First-principles data

[DFT-PBEsol] orthorhombic MnFe11Pt2Pd2 (No. 38), -2.4% biaxial strain parallel to (100): maximum distance from Pd to its first-shell neighbors = 2.674 Å, lattice strain perpendicular to the (100) planes = 3.106 %
[r2SCAN+rVV10] monoclinic HfPd2Se6 (No. 12), +2% biaxial strain parallel to (010): maximum distance from Pd to its first-shell neighbors = 2.579 Å, lattice strain perpendicular to the (010) planes = -0.628 %
[DFT (r2SCAN)] orthorhombic Pd5Bi (No. 67), uniaxially strained by +2.25% along [100]: maximum distance from Pd to its first-shell neighbors = 3.028 Å, mean ε_trans = -0.879 %
[DFT (r2SCAN)] BaSrPdAg3Ga4 (I212121), +4.5% uniaxial strain along [001]: maximum distance from Pd to its first-shell neighbors = 2.588 Å, mean ε_trans = -1.851 %
[DFT (r2SCAN)] Pd8Se7S (P1), at 1.5 GPa: maximum distance from Pd to its first-shell neighbors = 2.479 Å, ΔV/V = -1.365 %
[DFT-PBEsol] Co2Pd2Cu3 (Imm2), +1% uniaxial strain along [100]: maximum distance from Pd to its first-shell neighbors = 2.641 Å, mean ε_trans = -0.333 %
[DFT (r2SCAN)] orthorhombic BaPdAgBiSb (No. 28), external pressure of 3 GPa: maximum distance from Pd to its first-shell neighbors = 2.804 Å, ΔV/V = -4.205 %
[DFT (r2SCAN)] orthorhombic VPdAu (No. 47), uniaxially strained by +1% along [001]: maximum distance from Pd to its first-shell neighbors = 2.873 Å, mean ε_trans = -0.325 %
[DFT (r2SCAN)] orthorhombic SrPd5Ge2 (No. 71), external pressure of 3 GPa: maximum distance from Pd to its first-shell neighbors = 2.978 Å, ΔV/V = -2.486 %
[DFT (r2SCAN)] orthorhombic Pd3S (No. 63): maximum distance from Pd to its first-shell neighbors = 2.395 Å
[DFT (r2SCAN)] orthorhombic Pd2B (No. 58), +1.5% biaxial strain parallel to (001): maximum distance from Pd to its first-shell neighbors = 2.167 Å, lattice strain perpendicular to the (001) planes = -1.567 %
[DFT (r2SCAN)] orthorhombic NbPd6Cu (No. 38), +1% biaxial strain parallel to (010): maximum distance from Pd to its first-shell neighbors = 2.912 Å, lattice strain perpendicular to the (010) planes = -0.841 %
[DFT-PBEsol] monoclinic Fe2Pt2PdNi2 (No. 12), uniaxially strained by +1% along [001]: maximum distance from Pd to its first-shell neighbors = 2.680 Å, mean ε_trans = -0.359 %
[HSE06+D3] HfZrPdS6 (P1), -2% biaxial strain in the (010) plane: maximum distance from Pd to its first-shell neighbors = 2.344 Å, lattice strain perpendicular to the (010) planes = 2.924 %
[DFT (r2SCAN)] orthorhombic Co2Pd6Ni (No. 69), -0.75% biaxial strain parallel to (001): maximum distance from Pd to its first-shell neighbors = 2.831 Å, lattice strain perpendicular to the (001) planes = 0.956 %
[DFT (r2SCAN)] Pd5AuAgIn5 (Cm), +1% biaxial strain in the (100) plane: maximum distance from Pd to its first-shell neighbors = 2.923 Å, lattice strain perpendicular to the (100) planes = -0.864 %